Calculated properties

## MgTa2O6 (space group C2/m)
hybrid DFT (HSE06) results
magnetization M: 0.00 μ_B/atom

## chalcopyrite-type LiPN2
DFT (r2SCAN) results
magnetization M: 0.00 μ_B/atom

## Rb3Pd9Ge4Si2 (space group Cm)
DFT (r2SCAN) results
magnetization M: 0.00 μ_B/atom

## VB2 (space group R-3m)
DFT (r2SCAN) results
magnetization M: 0.00 μ_B/atom